Computed values

We ran r²SCAN+rVV10 on rhombohedral FrICl₆ (R3̄m) and found that its mean Bader atomic volume of francium is 40.0 Å^3, its mean Bader atomic volume of iodine is 16.9 Å^3 and its mean Bader atomic volume of chlorine is 32.7 Å^3.
When monoclinic SrMg₂Si₂ (P2₁/m) is calculated with r2SCAN, the mean Bader atomic volume of strontium is 20.5 Å^3, the mean Bader atomic volume of magnesium is 7.3 Å^3 and the mean Bader atomic volume of silicon is 39.6 Å^3.
We ran r²SCAN+rVV10 on orthorhombic Cr₂SeSCl₂ (Pmm2) and found that its mean Bader atomic volume of chromium is 9.8 Å^3, its mean Bader atomic volume of selenium is 25.0 Å^3, its mean Bader atomic volume of sulfur is 23.7 Å^3 and its mean Bader atomic volume of chlorine is 27.8 Å^3.
We ran r²SCAN+rVV10 on Sn3Bi3Sb (P-1) and found that its mean Bader atomic volume of tin is 28.2 Å^3, its mean Bader atomic volume of bismuth is 32.6 Å^3 and its mean Bader atomic volume of antimony is 31.6 Å^3.